Simulation summary

Within r²SCAN+rVV10, the band of the O-H stretch of hydrogen-bonded OH bonded to Hf (one mode per cell) at the reacting site before the step O-Hf(C5H5)(NMe2)(OH)* + H2O → O-Hf(C5H5)(OH)2* + HNMe2 (earlier: HfCp(NMe2)3 binds at O-H and loses NMe2 as HNMe2, then H2O replaces the grafted group's NMe2 with OH, releasing HNMe2) on alpha-cristobalite SiO2 (101) surface carrying 4.9 × 10¹⁴ single silanols/cm² (simulation cell of 1.6 nm²) (remark: such values missed their lab check in r2SCAN+rVV10) is found to have a band position (harmonic approximation) of 3662 1/cm and a harmonic vibrational frequency upon H-to-D isotopic substitution of 2669 1/cm.
Interstitial H in cubic gallium antimonide (charge +1, C3v symmetry, local vibrational mode: the highest of 2, mainly a stretch of Sb-H) was studied in HSE06 at r²SCAN's lattice (remark: rough, as the stretch pulls hard on its neighbours), where its ω_harm (64-site cell, 1 k-point) equals 1803 1/cm.